Ag₃GaTe₄ (I-42m), neutral B interstitial, 32-atom supercell, referenced to the pure elements
functional: SOGGA
remark: doubtful: it includes the strain energy of another functional's geometry
defect formation energy: 1.43 eV

In₅GaP₄As₂ (P-4m2), neutral In vacancy (next to 4 As), 24-atom supercell, referenced to the pure elements
functional: optB88-vdW
remark: doubtful: it includes the strain energy of another functional's geometry
defect formation energy: 2.90 eV

CsRbCd2P2 (P-3m1), neutral Cd-on-P antisite, 24-atom cell, from the pure elements
functional: GGA-PBEsol
remark: doubtful
defect formation energy: 1.98 eV

Ti₂Ta₄Nb (P-1), neutral Ta antisite on the Ti site, 35-atom supercell, referenced to the pure elements
functional: GGA-PBEsol
defect formation energy: -0.01 eV